Computed values

| Crystal | Symmetry | Case | Theory | Remark | Result |
|---|---|---|---|---|---|
| PtNi$_{5}$Fe | Imm2 | - | EAM (force field) | - | B$_{0}$ 181 GPa |
| Sn$_{3}$ZrSSe$_{7}$ | P1 | neutral Sn interstitial, supercell size: 24 atoms, reference: pure elements | N12 | doubtful: it includes the strain energy of another functional's geometry | defect formation enthalpy ΔH$_{f}$ -0.47 eV |
| CsNa2H2F | Immm | (010) surface, 4.6 Å film | GGA-PBEsol | - | EA 0.74 eV |
| Heusler alloy Ru$_{2}$TiGe | - | - | r2SCAN+SOC | doubtful: the gap is so narrow that the bands may be crossed or inverted | calculated direct gap E$_{g}$,dir 0.379 eV |
| Ta$_{2}$ScLuO$_{8}$ | P2 | - | GGA-PBEsol | - | polycrystalline shear wave velocity 2.784 km/s; elastic Debye temperature θ$_{D}$ 405.8 K |
| NiY$_{2}$Ge$_{3}$ | P6/mmm | - | HSE06 hybrid DFT | - | near-Fermi-level density of states (DOS, window half-width ≈ 0.4 eV) 0.289 states/eV per atom |
| Al$_{3}$PAs$_{2}$ | C2/m | - | SevenNet-l3i5 (machine-learned potential) | - | cell volume per atom 17.7 Å3/atom |
| Co2WSi2 | Fmmm | - | PBEsol+DMFT | - | long-time d-shell moment in the paramagnet (maximum over sites) 0.145 μ_B; maximum equal-time d-shell moment 1.328 μ_B; effective mass enhancement 1.220 |
| Ga$_{5}$In$_{2}$P$_{6}$As | P1 | neutral missing Ga atom (site 1 of 5), periodic cell with 42 atoms | HSE06 hybrid DFT | doubtful: the moment doesn't fit the electron count, so bands are partly filled on this k-mesh | calculated largest E$_{g}$ near the Fermi energy 1.484 eV; calculated highest occupied to lowest unoccupied eigenvalue gap 0.000 eV; total magnetic moment per cell 1.25 μ_B; largest atomic spin magnetic moment 0.300 μ_B |
| ordered Ge$_{0.6}$Si$_{0.4}$ | C2/c | Ga substituting for Ge (site 1 of 3), 1 out of 18 | HSE06 hybrid DFT | doubtful: it includes the strain energy of another functional's geometry | substitution energy E$_{sub}$ 0.66 eV |
| Al$_{3}$NiPt$_{2}$Hf$_{3}$ | P31m | neutral Ni-on-Pt antisite defect, periodic cell with 27 atoms | r2SCAN-L | - | near-Fermi-level density of states (DOS, window half-width ≈ 0.4 eV) 0.370 states/eV per atom |
| CaSr$_{2}$As$_{2}$O$_{8}$ | R$\bar{3}$m | - | MACE-MPA-0 (machine-learned potential) | - | C$_{44}$ 22.95 GPa; highest Γ-point phonon frequency of the simulation cell 871.6 cm⁻¹; Poisson's ratio ν$_{H}$ in the Hill approximation 0.329; polycrystalline longitudinal elastic wave velocity v$_{l}$ 5.479 km/s; polycrystalline shear wave velocity 2.767 km/s; elastic Debye temperature θ$_{D}$ 381.9 K |
| MgZnIn | - | (11-20) film, about 9 Å thick, with Al for the outermost In | r2SCAN meta-GGA | - | vacuum work function 4.21 eV |
| BiCuCaBaO$_{5}$ | P4mm | - | HSE06 hybrid DFT | doubtful | near-Fermi-level density of states (DOS, window half-width ≈ 0.4 eV) 0.104 states/eV per atom |
| LaCu3Ga4 | P4/mmm | neutral Cu vacancy (5-fold site), 32-atom cell, from the pure elements | HSE06 hybrid DFT | doubtful: it includes the strain energy of another functional's geometry | defect formation enthalpy ΔH$_{f}$ 0.79 eV |
| CuRh$_{5}$(010) slab | C2/m | 3.8 Å slab | WC | - | near-Fermi-level density of states (DOS, window half-width ≈ 0.2 eV) 2.119 states/eV per atom |
| GaGe$_{3}$C$_{3}$N | Pm | - | DFT-LDA | - | cell volume per atom 11.5 Å3/atom |
| Mo$_{3}$W$_{6}$Nb$_{2}$(110) slab | C2/m | 8.8 Å slab | BEEF-vdW | doubtful: it includes the strain energy of another functional's geometry | surface energy σ 3.27 J/m2 |
| Sc$_{4}$As$_{2}$PSe | P4/mmm | - | MS2 | - | near-Fermi-level density of states (DOS, window half-width ≈ 0.4 eV) 0.235 states/eV per atom; alloy formation enthalpy from the Pm$\bar{3}$m parent compounds Sc$_{4}$As$_{3}$Se and Sc$_{4}$P$_{3}$Se 6.563 meV atom⁻¹ |
| In$_{3}$Sc$_{2}$YSe$_{6}$ | C2/m | Pb substituting for In (site 1 of 2), 1 out of 9 | WC | - | total magnetic moment per cell 0.924 μ_B; largest atomic spin magnetic moment 0.343 μ_B |
| Pt$_{2}$ZrSe$_{5}$Te | Cm | free-standing 2D crystal, layer count 3 | r2SCAN+rVV10 | doubtful | EA 4.54 eV |
| Rb2CaZn2SeS3 | Cm | - | r2SCAN meta-GGA | - | electron band mass 0.29 m0 |
| BaAuSn | Cmcm | - | r2SCAN meta-GGA | - | near-Fermi-level density of states (DOS, window half-width ≈ 0.4 eV) 0.785 states/eV per atom |
| Al$_{5}$Ru$_{6}$Nb | C2/m | Sn substituting for Al (site 3 of 3), 1 out of 10 | GGA-PBEsol | - | near-Fermi-level density of states (DOS, window half-width ≈ 0.4 eV) 0.605 states/eV per atom |
| BeAg2GeSe4 | I-4 | As substituting for Se, 1 in 16 | HSE06 hybrid DFT | - | calculated largest E$_{g}$ near the Fermi energy 0.756 eV; calculated highest occupied to lowest unoccupied eigenvalue gap 0.727 eV; total magnetic moment per cell 1 μ_B; largest atomic spin magnetic moment 0.267 μ_B |
| BaY2O4 | Cmcm | neutral Y vacancy, 28-atom cell, from the pure elements | SevenNet-0 (machine-learned potential) | - | defect formation enthalpy ΔH$_{f}$ 11.74 eV |
| Tl$_{2}$TeCl$_{2}$Br$_{4}$ | C2/m | Cd substituting for Tl, 1 out of 8 | r2SCAN meta-GGA | - | calculated largest E$_{g}$ near the Fermi energy 1.712 eV; calculated highest occupied to lowest unoccupied eigenvalue gap 0.000 eV |
| Zn$_{2}$Cd$_{2}$Se$_{3}$Te | R3m | - | SevenNet-0 (machine-learned potential) | - | formation energy -0.60 eV per atom |
| TiCr | P63/mmc | V substituting for Cr, 1 in 18 | r2SCAN+rVV10 | - | near-Fermi-level density of states (DOS, window half-width ≈ 0.4 eV) 1.308 states/eV per atom |
| GaY$_{6}$Te$_{5}$(010) slab | C2/m | 12.8 Å slab | r2SCAN meta-GGA | - | surface energy σ 0.69 J/m2 |
| ilmenite TiNiO$_{3}$ | - | Ag substituting for Ni, 1 out of 8 | r2SCAN meta-GGA | not the ground state | substitution energy E$_{sub}$ 3.23 eV |
| AgAu$_{8}$Pd$_{2}$ | - | thin film exposing the (110) face, ≈8-Å-thick layer with the outermost Au substituted by Ni, indices in the ordered crystal's lattice basis | vdW-DF-cx | - | net magnetization 0.05 μ_B/atom |